r²SCAN predicts that In4C4PH12ClF12 (Cm) has a bulk modulus of 61 GPa. r²SCAN+U gives lithium cobalt oxide (Fd$\bar{3}$m, no. 227) a bulk modulus of 176 GPa. In the lab, LiCoO2 (R-3m) shows a bulk modulus of 149 GPa.